MS1 predicts that Al₆Co₆Nb₂TaW [I4mm, No. 107] has a density of states within about 0.4 eV of the Fermi level of 0.652 states/eV per atom, a spin polarisation near the Fermi level of 3.87 % and a largest spin moment on one atom of 1.334 μB.
DFT (r2SCAN) predicts that Rh(Ir) (next to 6 Al, 4 Ir, 2 Ru and 2 Ti) in Al₄Ir₃Ru₃Ti₂ [Imm2, No. 44] (substituted fraction x = 1/6) has a density of states within about 0.4 eV of the Fermi level of 0.253 states/eV per atom.
AM05 gives Ba₂NbO₆Ti [P4/mmm, No. 123] a density of states within about 0.4 eV of the Fermi level of 0.205 states/eV per atom.
mBEEF predicts that neutral Al(P) (4-fold site) in AlLa₂Ni₄P₃ [P-4m2, No. 115] (supercell of 30 atoms) has a density of states within about 0.4 eV of the Fermi level of 0.560 states/eV per atom.